{"compound": "ordered Ta0.5Nb0.5N", "space_group": "Pc", "method": "AM05", "ΔE_mix vs. I41md NbN and I41md TaN [meV/atom]": -3.215}
{"compound": "ordered Ta0.25Nb0.75N", "space_group": "C2", "method": "RPBE", "ΔE_mix vs. I41md NbN and I41md TaN [meV/atom]": -2.954}